First-principles data

At the HISS+SOC level, YBi3S4Se2 (space group Pm) shows a calculated band-gap energy of 1.2 eV.
At the PET-OMat-S (machine-learned potential) level, Co$_{2}$B (space group No. 140) (pressure: 8 GPa) shows a min. optical phonon freq. at Γ (imag. as negative) of 174.1 cm⁻¹.
At the r2SCAN level, V3Al (space group P4/mmm) (-1.6% biaxial strain in the (100) plane) shows a unit-cell edge length c of 5.755 Å, a ρ of 5.524 g/cm3, an average distance from each atom to its closest neighbor of 2.569 Å, a shortest Al–X distance (X in the first shell) of 2.674 Å, a maximum distance from Al to its first-shell neighbors of 3.113 Å and a strain perpendicular to the (100) plane of 1.492 %.
At the TPSS level, BaHfN2 (space group P4/nmm) shows an E$_{f}$ of -1.4 eV/atom.